When a neutral selenium interstitial in S3Se4TeZn8 (space group Pm) (32 atoms per supercell, pure elements as reference) is calculated with optB86b-vdW (remark: doubtful: it includes the strain energy of another functional's geometry), the ΔEf is 2.5 eV.

We ran PET-OMat-S (machine-learned potential) on a neutral missing molybdenum atom in CCaGe2Mo2 (space group P4/mmm) (24 atoms per supercell, pure elements as reference) and found that its ΔEf is 2.4 eV.

We ran GGA-PBEsol on neutral cobalt on the gallium site in Co3Fe3Ga2 (space group Pmmm) (32 atoms per supercell, pure elements as reference) and found that its ΔEf is 0.8 eV.

When a neutral bismuth interstitial in BiZr8 (space group I4/mmm) (27-atom supercell, Zr-rich conditions) is calculated with r²SCAN, the ΔEf is 4.5 eV.

When neutral nitrogen in an interstitial position in Ge5La8Si (space group I-4) (28 atoms per supercell, pure elements as reference) is calculated with r²SCAN, the ΔEf is -1.2 eV.

We ran LDA on a neutral missing selenium atom (next to 1 Ca, 3 Sc and 2 Y) in CaSc2Se4Y (space group P2/m) (32 atoms per supercell, pure elements as reference) (remark: doubtful: it includes the strain energy of another functional's geometry) and found that its ΔEf is 4.4 eV.

When a neutral missing tantalum atom in B4HfTa (space group P6/mmm) (54 atoms per supercell, pure elements as reference) is calculated with GGA-PBEsol, the ΔEf is 1.8 eV.

We ran HSE on neutral aluminum on the molybdenum site (next to 4 Al, 2 Cu and 8 Mo) in Al2CuMo5 (space group P-4m2) (32 atoms per supercell, pure elements as reference) (remark: doubtful: it includes the strain energy of another functional's geometry) and found that its ΔEf is -0.8 eV.